First-principles data

tetragonal Zn$_{2}$GeSiN$_{4}$ in I$\bar{4}$2m, No. 121, -3% [001] uniaxial strain, lateral dimensions fixed by evGW0@r2SCAN -> calculated smallest direct gap 3.815 eV